First-principles data

| crystal | space group | system | method | volume [Å³/atom] |
|---|---|---|---|---|
| Sn<sub>8</sub>Si<sub>7</sub>C | No. 160 | at 2 GPa | r2SCAN meta-GGA | 25.1 |
| SrRuTeO<sub>6</sub> | No. 162 | - | DFT (PBEsol) | 14.4 |